Calculated properties

| compound | space group | system | functional | remark | result |
|---|---|---|---|---|---|
| Mg-doped layered hexagonal ZnO (66.7% of cation sites, layers held flat) | - | on a wurtzite-phase (0001) template at +1% epitaxial strain, single quasirandom Mg32Zn16O48 supercell | r2SCAN+rVV10 | - | mean Bader charge of Mg 1.74 e; mean Bader charge of Zn 1.29 e; mean Bader charge of O -1.59 e |
| bare monoclinic HfO2(-111) | - | ordered monolayer of the phosphonic acid C11H25O3P (R-PO(OH)2 → RPO3H* + H*, R = undecyl, H* on a surface anion), 2.29 molecules per nm², 1 per cell | BEEF-vdW on rev-vdW-DF2 geometries | not checked against measurements; protons moved, so the layer isn't quite the equation's product | reaction energy per molecule (from the uncoated surface and the gas, negative if favourable) -3.62 eV |
| surface step CCHCHC(ads) → CHCHC(ads) + C(ads) on C54-phase TiSi2(111) with Si termination | - | - | optB88-vdW//rev-vdW-DF2 | the same calculation in rev-vdW-DF2 missed its lab check; the surface itself rearranges; a much lower path may exist | activation barrier from the adsorbed reactant 1.19 eV |
| aqueous [Al(C6H5O2)(H2O)4]²⁺ | - | octahedral, singlet, ligand bound by 1 phenolic O and 1 phenolic OH, protonated at coordinated phenolic O; ligand, in any protonation state: catecholate | ωB97M-V/SMD//B3LYP-D4 with 12 explicit outer waters | - | total intrinsic atomic orbital charge on the outer waters 0.73 e |
| bare Ru(0001) | - | reaction Hf(NEtMe)4 → C12H31HfN4* + H* (by C-H scission; Hf(NEtMe)4 = tetrakis(ethylmethylamido)hafnium) at a full inhibitor layer of butylphosphonic acid (bound by BuPO3H2 → PC4H10O3* + ½ H2; 5.7 per nm²), 1.57 nm² cell, gas at 10 Pa | transition-state theory on r2SCAN+rVV10 | not checked against measurements; a structure isn't fully relaxed; a surface atom is drawn up, over an unknown barrier; from a constrained structure, not a true saddle; its electronic state is in doubt; the inhibitors move aside, over an unknown barrier; the reference layer relaxed to a lower form; with estimated vibrations | log10 of the prefactor of the reaction from the adsorbed state in s⁻¹ (250 °C) 9.7; log10 of the rate constant of the reaction from the adsorbed state in s⁻¹ (250 °C) -74.7 |
| parallel bilayer of boron phosphide on WS2 in AbA Bc stacking | - | sites labeled bottom to top, uppercase for anions and lowercase for cations, strained to the same lattice parameter | optB86b-vdW | not checked against measurements | valence band maximum relative to the vacuum above -5.284 eV; conduction band minimum relative to the vacuum above -4.421 eV |
| C | Fd-3m | F on C's site, charge -1, spin 1, about C3v symmetry, nucleus: C with 4 C at 1.48 to 1.56 Å, 1.48 Å from the atom with the most spin, mean of 6 alike | r2SCAN on HSE06 geometries | - | net spin on the atom (in its Voronoi cell) -0.007 electrons |
| silicon-I | - | Re at a substitutional site (ReSi), spin-polarized, total moment 2 μB at charge state +1 and 1 μB at charge state 0 | DD-r2SCAN + one-dimensional multiphonon theory with HSE06 coupling | other routes probably dominate; such values missed their lab check badly, and real capture can be far faster | direct multiphonon capture cross-section at 300 K (hole capture at charge 0) 6.5e-21 cm² |
| dried amorphous SiO2, with strained, exposed Si and 1.4 free OH per nm² | - | C atom (in C7H5CoO2; bonded to O and Co, and to O of the surface) of reacted CoCp(CO)2 (inserted into a surface Si-O bond), coverage 0.69 per nm² | r2SCAN on r2SCAN+rVV10 geometries | one small patch, and a learned potential made the glass; the surface is metastable, as it has a lower form; other products may be lower | Bader charge of C (ground state) 1.45 e; Bader charge of C (with the core hole, counting its charge) 0.55 e; adsorbate's gain of Bader electrons with the core hole (which overstates the charge transfer) 0.71 |
| monoclinic ZrO2 | P21/c | Ru on Zr's site, net spin 1 μB at charge -3 and 0 μB at charge -4, in a metastable form at charge -4 | HISS + one-dimensional multiphonon theory with HSE06 coupling | one charge is never the lowest (negative U); it has rearranged away from the named sites; the repulsion is overstated; such values missed their lab check badly, and real capture can be far faster | direct multiphonon capture cross-section at 300 K (electron capture at charge -3) 5.6e-23 cm² |
| aqueous equilibrium [HfCl(OH)(H2O)6]²⁺ + Cl⁻ + H⁺ ⇌ [HfCl2(H2O)5]²⁺ + 2 H2O | - | - | PBE0-D3(BJ)/SMD//B3LYP-D4 with no outer waters and a literature proton hydration energy | not checked against measurements, and ωB97M-V/SMD's mean absolute error on binding constants is 8.1 log units | log10 of the equilibrium constant at 25 °C 4.4 |
| sinoite (disilicon dinitride oxide) | - | Fe interstitial (Fe(i)) | HSE | a lower state may be missing; less sure for a partly filled d or f shell; the host's gap may be too narrow; this method missed its lab check | transition level above valence band (-2/-3) 6.22 eV; transition level below conduction band (-2/-3) 0.37 eV |
| fcc copper | - | vacancy-assisted diffusion of substitutional Pt on Cu sites, path: the lowest for long-range travel | GGA-PBEsol | this method missed its lab check | migration volume (positive if pressure raises the barrier) 0.7 Å³; slope of the migration barrier with tensile biaxial strain in the (111) plane (minimum over orientations) -29 meV/%; slope of the migration barrier with tensile biaxial strain in the (111) plane (maximum over orientations) 10 meV/%; slope of the migration barrier with tensile strain under uniaxial stress along [100] (minimum over orientations) -74 meV/%; slope of the migration barrier with tensile strain under uniaxial stress along [100] (maximum over orientations) 35 meV/% |
| B31 nickel monosilicide | - | Cu substitutional on Ni (CuNi) | r²SCAN | not checked against measurements | lowest principal value of the elastic dipole (positive if it expands the crystal) 1.6 eV; middle principal value of the elastic dipole (positive if it expands the crystal) 3.3 eV; highest principal value of the elastic dipole (positive if it expands the crystal) 3.7 eV |
| gaseous HNSi⁺ | - | doublet, cation of: iminosilylene | ωB97X-D3(BJ) | - | Hirshfeld charge on the Si atom 0.86 e; Hirshfeld charge on the NH group 0.14 e; Hirshfeld spin population on the Si atom 0.15; Hirshfeld spin population on the NH group 0.85 |
| gaseous Co(CO)(NO)(SMe2) | - | name: carbonyl(dimethyl sulfide)(nitrosyl)cobalt | ωB97M-V//ωB97X-D3(BJ) | spin-contaminated | N 2p share of the extra electron's orbital in the relaxed anion 44 %; O 2p share of the extra electron's orbital in the relaxed anion 36 %; C 2p share of the extra electron's orbital in the relaxed anion 12 %; share of the extra electron's orbital in the relaxed anion that lies outside the free atoms' occupied shells 7 %; root-mean-square radius of the extra electron's orbital in the relaxed anion 2.0 Å |
| the gas-phase dissociation Mo(CO)(PMe3) → Mo(CO) + PMe3 | - | - | B2GP-PLYP-D3(BJ)//ωB97X-D3(BJ) | not checked against measurements; spin-contaminated | bond dissociation energy at 0 K 2.05 eV |
| wurtzite GaN with Sc on 50% of the cation sites | - | (0001) film at +2% biaxial strain, one quasi-random Ga24Sc24N48 cell | DFT-LDA | not checked against measurements | static permittivity perpendicular to c (at fixed strain) 12.03; static permittivity along c (at fixed strain) 21.35 |
| gas-phase dissociation triaz → CH3CHNNNCH(CH3)2 + CH3 | - | parent molecule: the neutral radical of the 1,3-diisopropyltriazenido ligand | PBE0-D3(BJ)//ωB97X-D3(BJ) | not checked against measurements | bond dissociation energy at 0 K 1.39 eV |
| α-quartz germanium dioxide | P3_121, no. 152 | vacancy on the O sublattice (VO), charge +1, spin 1/2, about C1 symmetry, nucleus: O with 2 Ge at 1.74 Å, 4.43 Å from the atom with the most spin | HSE | this charge is never the stable one | principal ¹⁷O hyperfine value (smallest in size) -6.78 MHz; principal ¹⁷O hyperfine value (middle in size) -6.86 MHz; principal ¹⁷O hyperfine value (largest in size) -9.88 MHz; core-polarization part of the isotropic ¹⁷O hyperfine coupling 0.62 MHz |
| the gas-phase dissociative electron attachment e⁻ + CF2BrI → CFBrI⁻ + F | - | - | B2GP-PLYP-D3(BJ)//ωB97X-D3(BJ) | not checked against measurements | thermochemical threshold energy at 0 K 2.33 eV |
| first intermediate in the aqueous cleavage of the Si-Si bond of SiF-Si under the dimer of a nine-atom cage cut from Si(100) and capped with H (a cluster model of silicon) by HF2⁻ | - | 3 further explicit waters, etchant at 1 mol/L, associative path; at this point: adduct | B3LYP-D4/C-PCM | - | Si-Si distance (bond to the leaving group) 2.363 Å |
| pristine β-Si3N4(0001) | - | etch step SOCl2(g) → Cl (on 1 Si) + SOCl (on 1 N and 1 Si) (SOCl2 breaking its S-Cl bond), cell area 1.50 nm² | HSE06-D3(BJ)//r2SCAN+rVV10 | the surface is metastable, as it has a lower form | computed gap of the thin slab with its surface states (before the step) 3.77 eV; highest occupied level of the slab (before the step, relative to vacuum) -6.76 eV; lowest unoccupied level of the slab (before the step, relative to vacuum) -2.99 eV; computed gap of the thin slab with its surface states (with the products adsorbed) 2.58 eV |
| calcium rhodium phosphide (CaRh2P2) | I4/mmm, no. 139 | geometry optimized at the r²SCAN level | r2SCAN + Boltzmann transport with a constant mean free path | this method missed its lab check; the bands' parts of the mean Hall coefficient nearly cancel, so unequal scattering could change even its sign; so anisotropic that a polycrystal's value can lie far from the mean | ordinary weak-field Hall coefficient at 295 K (negative if electron-like) (field along a) 0.987 ×10⁻¹⁰ m³/C; ordinary weak-field Hall coefficient at 295 K (negative if electron-like) (field along c) 2.32 ×10⁻¹⁰ m³/C; ordinary weak-field Hall coefficient at 295 K (negative if electron-like) (averaged over directions) 1.43 ×10⁻¹⁰ m³/C |
| Sn at the fcc Au Σ9 (221)[1-10] symmetric tilt GB | - | solute at the most compressed Au site of the GB, 1 atom per 0.77 nm² | r²SCAN | this method missed its lab check | segregation energy from a substitutional site in bulk Au (negative if bound) -0.05 eV |
| a-InGaZnO4 cooled at a rate of 3 × 10¹² K/s | - | O atom (bonded to 1 In and 2 Ga; to 2 Ga and 1 Zn without the defect; 1.94 Å from the defect) at an O vacancy (charge +2; the missing O was bonded to 2 Ga and 2 Zn; nearest metals Ga at 2.1 Å, Zn at 2.2 Å, Zn at 2.3 Å, Ga at 2.3 Å and In at 3.4 Å) | HSE06 on r2SCAN geometries | such values missed their lab check; a learned potential made the glass; the sign means little, as η is near 1 | quadrupole coupling C_Q of ¹⁷O 4.15 MHz |
| solid CrO2F2 | - | layered structure, space group P21/c, 4 formula units per primitive cell | rev-vdW-DF2 | the volume may be wrong, to judge by measurements; the crystal's bond lengths may be wrong, to judge by measurements | density 2.756 g/cm³; lattice constant along the unique axis 5.178 Å; lowest optical phonon wavenumber at Γ 17 cm-1 |
| bilayer-stepped 4H-SiC(0001), otherwise H-saturated | - | reaction F* + H* → HF(g) (recombinative desorption) at an atom of a step's edge and a top atom bonded to it (C-F and Si-H), 2.62 nm² supercell | rev-vdW-DF2//r2SCAN+rVV10 | r2SCAN+rVV10 missed its lab check on barriers | activation barrier 2.99 eV; reverse barrier (from the adsorbed products) 2.20 eV |
| reaction Mo(N(CH3)2)4(g) + 2 NH3(g) → Mo(s) + 2 CH3NCH2(g) + 4 CH3NH2(g) | - | - | optB88-vdW//rev-vdW-DF2 | this method missed its lab check, putting depositions too far uphill | electronic reaction energy 1.38 eV; reaction free energy with each gas at 1 bar (200 °C) -1.13 eV; reaction free energy with each gas at 1 bar (300 °C) -1.63 eV; reaction free energy with each gas at 1 bar (400 °C) -2.13 eV |
| non-crystalline In–Ga–Zn oxide with [In]:[Ga]:[Zn] = 1:3:6 | - | Ga atom (neighbours O at 1.81, 1.82 and 1.82 Å; nearest metal Ga at 2.78 Å; 1.75 Å from the defect) at an O vacancy (charge +1; the missing O was bonded to 2 Ga and 1 Zn; nearest metals Ga at 1.7 Å, Ga at 1.8 Å, Zn at 2.6 Å, Zn at 3.2 Å and Ga at 3.3 Å) | LAK on r2SCAN geometries | a learned potential made the glass; this form is never the stable one in HSE06 | net s spin on the atom (in its PAW sphere) 0.037 electrons; net p spin on the atom (in its PAW sphere) 0.079 electrons; net d spin on the atom (in its PAW sphere) 0.013 electrons |
| Os-Al compound OsAl | Pm-3m, no. 221 | F interstitial (F(i)), HF and H2 partial pressures of 1 bar each, compound formation neglected | RPBE on rescaled r2SCAN geometries | not checked against measurements | log10 of the solubility in F atoms per host atom (100 °C) -61.1; log10 of the solubility in F atoms per host atom (400 °C) -35.6; log10 of the solubility in F atoms per host atom (800 °C) -23.7 |
| gas-phase dissociative ionization e⁻ + Ru(allyl)I(CO)2 → Ru(allyl)(CO)2 + I⁺ + 2 e⁻ | - | - | r2SCAN-D4//ωB97X-D3(BJ) | not checked against measurements; includes a large, rough spin-orbit shift | thermochemical threshold energy at 0 K 12.64 eV |